[r2SCAN meta-GGA] molybdenum (Mo) [Im-3m], ordered alloy formed by replacing 1 out of every 16 Mo atoms with Ti, uncharged Mo15Ti ordered cell, symmetry Pm-3m (remark: good to about 1 Å³): ΔV per Ti atom vs. the undoped host = -0.1 Å3